Computed values

## Rb2VAs2 in Ibam, point defect Bi_V, on 1 of 6 sublattice sites
LDA results
remark: doubtful: it includes the strain energy of another functional's geometry
substitution energy: 0.75 eV

## TaNi3 in P63/mmc, point defect Nb_Ta, on 1 of 6 sublattice sites
PET-OMat-S (machine-learned potential) results
substitution energy: 0.30 eV

## GaAl3N2P2 in Cm, point defect C_N (next to 3 Al and 1 Ga), on 1 of 8 sublattice sites
PET-OMat-S (machine-learned potential) results
substitution energy: 2.06 eV

## MgAu5Al in P4/mmm, In substituting for Au (12-fold site), 1 in 20
mBEEF results
remark: doubtful: it includes the strain energy of another functional's geometry
substitution energy: 0.23 eV